Compound  Case  Functional  Remark  seg. energy vs. mid-slab position (negative = favourable) [eV per Si]
slab model of the orthorhombic Pca21 HfO2 (111) surface (free-standing, 6 cation layers)  polar axis along c, 1×2 supercell (90 Å²) with 2 OH⁻ adsorbed on the positive surface and 2 H⁺ on the negative, 1 Si substituting for Hf in the negative surface's outermost cation layer  one-shot HSE06 on r²SCAN+rVV10 orbitals and geometries  the same calculation in r2SCAN+rVV10 missed its lab check  -1.451
slab model of the tetragonal ZrO2 (101) surface (P42/nmc, free-standing, 6 cation layers)  1×2 periodicity, unpassivated, Si substituted for Zr at 1 per 91 Å² cell in cation layer 1 from the surface, orientation indexed to a = 3.6 Å, b = 3.6 Å, c = 5.2 Å  LDA on r²SCAN+rVV10 geometries  the same calculation in r2SCAN+rVV10 missed its lab check  -0.104
slab model of the tetragonal Hf0.5Zr0.5O2 (101) surface (P42/nmc, free-standing, 6 cation layers)  indexed on a 3.6 × 3.6 × 5.2 Å cell, Hf and Zr in alternate planes, bare, doped with 1 Si for Hf per 45 Å² cell, dopants in the outermost cation layer  r²SCAN+rVV10  this method missed its lab check; the doped film is only metastable  -0.179